Formula & Case & Functional & Remark & Result \\
\hline
reduced-density amorphous InGaZnO4 (ρ = 5.53 g cm⁻³) & O atom (neighbours Ga at 1.83 Å (which has 4 O), Zn at 1.88 Å (4 O), Zn at 1.90 Å (5 O)), undefected host, quenched structure no. 4, broadening width 1 eV, energies corrected to reproduce the experimental peak in ZnO & r2SCAN with a full core hole & not checked against measurements; a learned potential made the glass & O K-edge XAS peak cross-section (1st of 3 peaks) 1.14 Mb; O K-edge XAS intensity at the top of peak 2 of 3 (as a cross section) 0.55 Mb; O K-edge absorption cross section at the 3rd of 3 peaks 0.47 Mb \\
Sb on Ta's site in amorphous Ta4N & mean over sites & r2SCAN & not checked against measurements; a learned potential made the glass; other atoms move most in some hops; only 2 sites gave a value; sites were chosen for an easy hop of the host's atom & activation barrier for a jump into an adjacent vacant Ta site 1.49 eV \\
Nb_6 on single-layer MoSe2 & lowest-energy structure found, unreacted with the surface & rev-vdW-DF2 & the same calculation in r2SCAN+rVV10 missed its lab check & binding energy per atom relative to isolated adatoms (positive = bound) 2.63 eV; reaction energy for cluster(N) → cluster(N−1) + isolated adatom, all adsorbed 3.49 eV; ΔE per atom relative to bulk metal 2.27 eV; fragmentation energy into adsorbed clusters of 3 and 3 atoms 4.33 eV \\
prereactive complex in the gas-phase abstraction reaction of Al(CH3)3 with NH2 forming Al(CH2)(CH3)2 and NH3 & spin-1/2 state & ωB97X-D3(BJ) & - & scissile C–H bond distance 1.09 Å; C-H Mayer bond order (bond broken by the reaction) 0.96; N-H internuclear distance for the bond formed in going from reactants to products 3.27 Å; Mayer bond order of the N–H bond formed in the reaction 0.00 \\